DFT results

(2×2)-O/Ru(0001) (0.25 ML, hcp hollow), surface Ru atom (bonded to O and 9 Ru, and to Zr of the adsorbate; 1.2 Å below the adsorbate-free surface's top heavy atom) beside intact adsorbed Zr(NMe2)4, 0.99 nm⁻² coverage; r2SCAN on r2SCAN+rVV10 geometries; Bader charge of Ru (ground state) 0.01 e; Bader charge of Ru (with the core hole, counting its charge) -0.28 e